DFT results

bare Ge(100) p(2×2) surface with tilted dimers, surface Ge atom (bonded to 3 Ge, and to N of the adsorbate; 0.4 Å below the adsorbate-free surface's top heavy atom) beside the adsorbed product of the step SiH2(NEt2)2 → SiH2(NEt2)* + NEt2*, 0.78 nm⁻² coverage / PBEsol ΔSCF on r2SCAN+rVV10 geometries (remark: its lab check passed, but had no case like this; a 3p hole stands in for the 3d one; the product may have lower forms) / binding energy E_b of the germanium 3d5/2 level with respect to the vacuum level of the surface without adsorbates (calibrated to one measured line): 34.10 eV / binding energy offset of the germanium 3d5/2 photoemission peak from the substrate's own peak: 0.27 eV